Calculated properties

HSE06 on r2SCAN geometries predicts that an In atom (bonded to 5 O; 3.92 Å from the defect) at an O vacancy (charge +2; the missing O was bonded to 3 In; nearest metals In at 2.0 Å, In at 2.0 Å, In at 2.2 Å, In at 3.4 Å and In at 3.4 Å) in a-InZnO (In:Zn = 2:1) (remark: such values missed their lab check, which had only other elements; a learned potential made the glass) has a ¹¹⁵In NMR quadrupolar coupling parameter C_Q of 219 MHz. LAK on r2SCAN geometries gives an In atom (bonded to 5 O; 3.97 Å from the defect) at an O vacancy (charge +2; the missing O was bonded to 4 In; nearest metals In at 2.3 Å, In at 2.7 Å, In at 2.7 Å, In at 2.9 Å and In at 3.5 Å) in a-InZnO (In:Zn = 5:1) (remark: such values missed their lab check, which had only other elements; a learned potential made the glass; includes a lasting rearrangement of the glass) a ¹¹⁵In NMR quadrupolar coupling parameter C_Q of -145 MHz. LAK on r2SCAN geometries gives an In atom (neighbours O at 2.11, 2.12, 2.16, 2.19, 2.29 and 2.35 Å; nearest metal Ga at 3.05 Å; 2.94 Å from the defect) at interstitial H (charge +1; as a hydroxyl; nearest metals Ga at 2.4 Å, Ga at 2.4 Å, Ga at 2.4 Å, In at 2.8 Å and In at 2.9 Å) in a-InGaO (In:Ga = 2:1) (remark: such values missed their lab check, which had only other elements; a learned potential made the glass) a ¹¹⁵In NMR quadrupolar coupling parameter C_Q of -138 MHz and an asymmetry ηQ of the quadrupole coupling tensor of 0.68. LAK on r2SCAN geometries predicts that an In atom (bonded to 6 O; 3.30 Å from the defect) at interstitial H (charge -1; as H on metal; nearest metals Zn at 1.8 Å, In at 1.9 Å, In at 2.9 Å, In at 3.3 Å and In at 3.4 Å) in amorphous multicomponent oxide with In, Ga and Zn cations in a mole ratio of 10:1:1 (remark: such values missed their lab check, which had only other elements; a learned potential made the glass; the structure isn't a minimum in HSE06; usually not the lowest form at this charge) has a ¹¹⁵In NMR quadrupolar coupling parameter C_Q of 220 MHz. r2SCAN meta-GGA gives an In atom (bonded to 5 O; to 6 O without the defect; 2.24 Å from the defect) at an O vacancy with one H 2.9 Å away (charge -1; as H on metal; the missing O was bonded to 2 In, 1 Ga and 1 Zn; the metals nearest to the vacant site are Ga at 1.4 Å, In at 2.0 Å, In at 2.2 Å, Zn at 2.4 Å and Ga at 3.2 Å) in amorphous multicomponent oxide with In, Ga and Zn cations in a mole ratio of 3:1:1 (remark: such values missed their lab check, which had only other elements; a learned potential made the glass; the structure isn't a minimum in HSE06; it may ionize in a larger cell; metals trap two of the electrons, and in HSE06 such forms are almost never as stable as charge +1) a ¹¹⁵In NMR quadrupolar coupling parameter C_Q of -231 MHz and an asymmetry ηQ of the quadrupole coupling tensor of 0.61.